Calculated properties

stepped Ag(100) surface with a single Ti adatom at a close-packed step by PBEsol (remark: the same calculation in r2SCAN+rVV10 missed its lab check on metal adatoms; the adatom is metastable, as it's lower once it enters or rearranges the surface) => energy change on adsorbing a free atom at the step's foot (negative if bound) -3.938 eV
amorphous SiO2 surface with 4.1 OH groups per nm², band of the rock of CH3 bonded to C (mixed with the rock of CH3 bonded to N; rock of CH2 bonded to C and N; the higher in wavenumber of 2 such; one mode per cell) at the reacting site after the step O-H* + (O)2Hf(NEtMe)2* → (O)3Hf(NEtMe)* + HNEtMe (earlier: Hf(NEtMe)4 binds at O-H and loses NEtMe as HNEtMe, then the grafted group loses NEtMe as HNEtMe to another O-H), 1.5 nm² cell by PBEsol (remark: not checked against measurements; one small patch, and a learned potential made the glass; the product may have lower forms) => infrared intensity per cell for polarization perpendicular to the surface 13 km/mol
intermediate in the aqueous cleavage of the Si-O bond of SiH(SiH3)2-OH (a cluster model of silicon) by water (helped by H3PO4), 3 further explicit waters, etchant at 1 mol/L, associative path; at this point: adduct by ωB97M-V/SMD//B3LYP-D4 => Wiberg index of the scissile Si–O bond to the leaving group 0.32, IAO-derived charge of the silicon center 0.60 e, net atomic charge of the leaving O from IAO population analysis -0.72 e
Si–N bond cleavage in the silicon nitride cluster model Si(NH2)(OH)2-NHSiH3 by HF with H3PO4 in aqueous solution, 3 further explicit waters, etchant at 1 mol/L, its parts already together, associative path by r²SCAN-D4/SMD//B3LYP-D4 (remark: this method missed its lab check) => ΔG(separated reactants → adduct IM3) at 25 °C -71.3 kJ/mol, ΔG‡ of TS4 measured from the separated reactants at 25 °C (step with 3 H transfers) -30.9 kJ/mol, relative Gibbs energy of intermediate 4 (adduct, 25 °C, separated reactants taken as zero) -26.7 kJ/mol, relative Gibbs energy of transition state 5 (Si–O scission, 25 °C, separated reactants = 0) -17.2 kJ/mol, free-energy difference at 25 °C (fifth intermediate, an adduct, minus separated reactants) -66.0 kJ/mol, ΔG of the product complex vs. separated reactants (25 °C) -93.4 kJ/mol
Hf0.5Zr0.5O2:(Y,P) in the polar Pca2₁ phase, on 3.12% and 3.12% of cation sites respectively, stress-free, one quasi-random Hf15Zr15YPO64 cell, uniform polarization reversal through the tetragonal structure by PBEsol (remark: not checked against measurements) => E_reversed − E_initial (dopants fixed in place) -4.2 meV per formula unit, spontaneous polarization Ps (half the switched charge along c) 43.0 μC/cm2
H-terminated 4H-SiC(000-1) with bilayer steps, reaction H(g) + H* → H2(g) (abstraction by a radical) at a surface Si atom at a step's edge, 2.62 nm² cell by ωB97M-V//r²SCAN+rVV10 with a CCSD(T) cluster correction (remark: not checked against measurements) => reaction energy with both reactants and products at infinite separation -0.62 eV, reaction energy ΔE, separated reactants → adsorbed products (before desorption) -0.70 eV, desorption energy E_des (gaseous product) 0.08 eV
cubic cadmium telluride (space group No. 216), in shear on (110) along [001], other stresses relaxed by r2SCAN (remark: past the peak, where the crystal may have given way) => Cd-Te bond length (most elongated bond of this type) under a shear strain of 25.8% 2.850 Å
the third transition state in the aqueous cleavage of the Y-O bond of Y(OH)2(H2O)-OY(OH)2(H2O) (a cluster model of Y2O3) by H3PO4, 3 further explicit waters, etchant at 1 mol/L, a path on which the metal first binds the new group; at this point: Y-O breaks by ωB97M-V/SMD//B3LYP-D4 => Wiberg index of the scissile Y–O bond to the leaving group 0.10, IAO-derived charge of the yttrium center 1.43 e, net atomic charge of the leaving O from IAO population analysis -0.68 e
selenium vacancy with an added oxygen atom near the interface of amorphous Al2O3 on monolayer WSe2, 1.6 Å into the monolayer WSe2 from interface 1 by TASK (remark: one site in one model; one charge is only metastable; includes a wider rearrangement of the stack; the same calculation in HSE06 missed its lab check) => CTL (0/-1) referenced to the VBM of single-layer WSe2 2.57 eV
amorphous indium-zinc oxide (5:1 In:Zn), 21 O atoms (those within 4 Å of the defect) at an O vacancy holding two H (charge 0; as two H on metals; the missing O was bonded to 3 In; nearest metals In at 1.8 Å, In at 2.3 Å, In at 2.4 Å, In at 3.1 Å and In at 3.3 Å) by r2SCAN (remark: not checked against measurements; a learned potential made the glass) => mean O 1s binding energy shift in the initial-state approximation, relative to the same atoms without the defect 0.06 eV
argutite (germania), iridium substituting for germanium by HSE06 => zero-phonon line energy E_ZPL for capture of an electron by the defect with charge +1 2.34 eV, Franck–Condon shift for electron capture at charge +1 0.74 eV, avg. phonon energy (e⁻ capture at q = +1) 91 meV, lower limit on the Huang–Rhys factor for electron capture by a center of charge +1 8.1, classical activation energy for non-radiative electron capture by a centre of charge +1 0.87 eV, vertical emission energy for radiative electron capture by the +1 state 1.60 eV
the reaction CHNH* → CNH* + H* on Pt(111) by RPBE//rev-vdW-DF2 (remark: not checked against measurements) => ΔE_rxn (species adsorbed separately) 0.00 eV
aluminum nitride, silicon substituting for aluminum paired with a nitrogen-site vacancy, net spin 0 μB at charge 0 and 1 μB at charge -1 by DD-r²SCAN => configuration coordinate displacement ΔQ for the 0/-1 transition 1.57 amu^½ Å, maximum displacement of any atom between the q = 0 and q = -1 geometries 0.18 Å
bare tetragonal W2N(001), of the β-Mo2N type, ordered monolayer of the amine C6H7N (R-NH2 → RNH2*, R = phenyl), 3.64 molecules per nm², 2 per cell by BEEF-vdW on rev-vdW-DF2 geometries (remark: this kind of calculation missed its lab check; such changes were mostly too negative; a ring has leant over, and binds through its carbons) => work function difference (coated minus uncoated) -1.86 eV
Ir(111) (clean surface), Zr atom (bonded to 4 N, and to 2 Ir of the surface) of intact adsorbed Zr(NEtMe)4, coverage 0.63 per nm² by PBEsol ΔSCF on r²SCAN+rVV10 geometries (remark: its lab check passed, but had no case like this; its calibration, in a metal, may not carry over; less sure for a transition metal in a compound) => Zr 3d5/2 binding energy (referenced to the Fermi level, calibrated to one measured line) 179.91 eV
orthorhombic Al6Re (space group No. 63), 0.2 at.% excess Re by r²SCAN + dilute-defect thermodynamics (remark: this method missed its lab check on diffusion in compounds) => effective activation energy for Al vacancy-mediated diffusion along the a axis at 300 °C (formation + migration) 1.78 eV, total effective diffusion barrier (formation + migration) for Al_i along [100] at 300 °C 2.22 eV